Calculated properties

Q: What does rev-vdW-DF2//r²SCAN+rVV10 give for the reaction C6H6 → C6H5* + H* (by C-H scission, on the surface's metal atoms) on pristine TiN(100) (A = 1.16 nm² per cell) (remark: r2SCAN+rVV10 missed its lab check on barriers; its electronic state is in doubt)?
A: The ETS − EIS, with the adsorbed state as initial state (IS) is 1.91 eV and the transition-state level, with the zero of energy at the separated reactants is 1.27 eV.

Q: What does r²SCAN+rVV10 give for the reaction Si-N + NH3 → Si-NH2 + H-N of one molecule with one Si-N bond in Hf2Si2O5N2 with an amorphous structure (avg. over 3 typical bond sites) (remark: barely checked against measurements; a learned potential made the glass; probably about 0.2 eV too low, to judge by coupled cluster on molecules; the search is unsure in glasses with a metal; at some sites the attacked bond doesn't fully break; at some sites a higher saddle may lie on the way; at some sites it includes the molecule's move from another atom, where it may react more easily)?
A: The transition-state energy above the molecule's lowest state beside the bond is 3.11 eV.

Q: What does optB88-vdW//r²SCAN+rVV10 give for the reaction MoOCl4 → MoOCl4* (with its Mo=O added across a bond of the surface's Si, which opens) on dried amorphous SiO2, with strained, exposed Si and 1.4 free OH per nm² (1.45 nm² cell) (remark: r2SCAN+rVV10 missed its lab check on barriers; one patch of a glass that a learned potential made; the slab has a lower form)?
A: The ETS − EIS, with the adsorbed state as initial state (IS) is 0.39 eV and the transition-state level, with the zero of energy at the separated reactants is -0.50 eV.

Q: What does optB88-vdW//r²SCAN+rVV10 give for the reaction O-H* + AlMe2(OiPr) → O-AlMe2* + iPrOH (AlMe2(OiPr) = isopropoxodimethylaluminium) on non-crystalline HfO2 with 6.7 surface OH groups per square nanometer (A = 1.19 nm² per cell) (remark: r2SCAN+rVV10 missed its lab check on barriers; includes a rearrangement of the surface; one patch of a glass that a learned potential made)?
A: The ETS − EIS, with the adsorbed state as initial state (IS) is 0.46 eV.

Task: estimate the HSE06-D3(BJ)//r²SCAN+rVV10 result for the etch step (*Si)2(*SiH)SiH + H2O(g) → (*Si)2SiH(OH) + *SiH2 (H2O breaking the Si-Si dimer bond) on (2×1)-reconstructed Si(100) carrying one H on every dimer atom (surface area of 1.18 nm² per cell) (remark: r2SCAN+rVV10 missed its lab check on barriers).
Answer: forward activation barrier starting from the adsorbed reactant 1.34 eV, relative energy of the transition state, with the separated reactants as zero 1.12 eV, energy barrier for the back reaction 1.79 eV and overall barrier (largest rise from any state to a later one) 1.34 eV

Q: What does rev-vdW-DF2//r²SCAN+rVV10 give for the reaction N-H* + MoCl5 → N-MoCl4* + HCl on amorphous Si3N4 functionalized with fluorine at 4.3 atoms/nm² and NH at 4.3 groups/nm² (A = 1.16 nm² per cell) (remark: r2SCAN+rVV10 missed its lab check on barriers; its edge-sharing tetrahedra may be unusually reactive; one patch of a glass that a learned potential made; the slab has a lower form)?
A: The ETS − EIS, with the adsorbed state as initial state (IS) is 0.88 eV and the transition-state level, with the zero of energy at the separated reactants is 0.05 eV.

Task: estimate the ωB97M-V//r²SCAN+rVV10 result for the reaction O-H* + AlCl3 → O-AlCl2* + HCl (first ligand exchange) on hydroxylated wurtzite ZnO(0001) with 5.6 bridging OH/nm² (A = 1.08 nm² per surface cell) (remark: r2SCAN+rVV10 missed its lab check on barriers; the polar slab has an unscreened field).
Answer: activation barrier relative to an intermediate 2.20 eV, ΔE‡ measured from the infinitely separated reactants -2.20 eV and Ea,rev (from an intermediate) 1.69 eV

Q: What does ωB97M-V//r²SCAN+rVV10 give for the reaction O-H* + SiH2(NHtBu)2 → O-SiH2(NHtBu)* + tBuNH2 (first ligand exchange) on OH-terminated α-Al2O3(0001) with a bridging-OH coverage of 15.3 per nm² (A = 1.37 nm² per surface cell) (remark: r2SCAN+rVV10 missed its lab check on barriers; a higher saddle may lie on the way)?
A: The surface reaction barrier from the adsorbed reactant, E_act is 1.17 eV, the ΔE‡ measured from the infinitely separated reactants is 0.01 eV, the backward barrier from the adsorbed products is 1.41 eV and the maximum uphill energy along the full pathway through desorption, from any state to any later one is 1.17 eV.

Q: What does rev-vdW-DF2//r²SCAN+rVV10 give for the etch step (*Ge)2(*GeH)SiF + HF(g) → (*Ge)2SiF2 + *GeH2 (HF breaking the Si-Ge dimer bond) on Si0.5Ge0.5(100)-(2×1) slab with every dimer atom bonded to a single H (initial first coordination shell of one Si: F at 1.61 Å and Ge at 2.38, 2.39, 2.45 Å, in-plane cell area 1.22 nm²) (remark: r2SCAN+rVV10 missed its lab check on barriers; one random arrangement of the alloy)?
A: The forward activation barrier starting from the adsorbed reactant is 1.24 eV, the relative energy of the transition state, with the separated reactants as zero is 0.97 eV and the energy barrier for the back reaction is 2.26 eV.

Task: estimate the r²SCAN+rVV10 result for the reaction SiH3Cl(g) → SiH3* + Cl* (dissociative adsorption; SiH3 goes to the C atom and Cl to the Si atom) at an atom of a step's edge and a top atom bonded to it (bare Si and bare C) on H-covered 4H-SiC(000-1) with bilayer steps, apart from the reacting sites (A = 2.62 nm² per surface cell) (remark: this method missed its lab check on barriers; no saddle was found; the barrier from the intact adsorbed state is unknown).
Answer: activation barrier from the start of the path 0.00 eV

Q: What does rev-vdW-DF2//r²SCAN+rVV10 give for the reaction IiPr → C9H15N2* + H* (by C-H scission; IiPr = 1,3-diisopropylimidazol-2-ylidene) on clean W(110) surface (A = 1.13 nm² per cell) (remark: r2SCAN+rVV10 missed its lab check on barriers)?
A: The ETS − EIS, with the adsorbed state as initial state (IS) is 0.51 eV and the transition-state level, with the zero of energy at the separated reactants is -3.03 eV.

Q: What does HSE06-D3(BJ)//r²SCAN+rVV10 give for the reaction O-H* + Ru(PhEt)(Et-chd) → O-Ru(Et-chd)(PhEt·H)* (Ru(PhEt)(Et-chd) = (1-ethyl-1,4-cyclohexadiene)(ethylbenzene)ruthenium) on non-crystalline Ta2O5 with 4.7 surface OH groups per square nanometer (A = 1.27 nm² per cell) (remark: r2SCAN+rVV10 missed its lab check on barriers; a lower path may exist; one patch of a glass that a learned potential made; the slab has a lower form)?
A: The ETS − EIS, with the adsorbed state as initial state (IS) is 1.23 eV and the transition-state level, with the zero of energy at the separated reactants is -0.47 eV.